Calculated properties

r²SCAN run on LaBiIrO6 (P-1, triclinic) finished: E_AFM − EFM at the same geometry = -195.7 meV per magnetic atom, change in ferromagnetic stabilization energy per 1% increase in volume = -2.52 meV per magnetic atom, relative volume excess of the ferromagnetic state over the antiparallel spin state = -0.31 %, moment magnitude with parallel spin alignment relative to that with antiparallel alignment = 0.83
r2SCAN+U run on La2NiMnO6 (C2/m, monoclinic) finished: E_AFM − EFM at the same geometry = 30.5 meV per magnetic atom, change in ferromagnetic stabilization energy per 1% increase in volume = -0.50 meV per magnetic atom, relative volume excess of the ferromagnetic state over the antiparallel spin state = -0.08 %, moment magnitude with parallel spin alignment relative to that with antiparallel alignment = 1.02